1. B diffusion along the Σ5 (210)[001] symmetric tilt grain boundary in fcc Ir: r²SCAN (remark: this method missed its lab check) segregation energy relative to the most stable site in bulk Ir (negative = favourable) -1.85 eV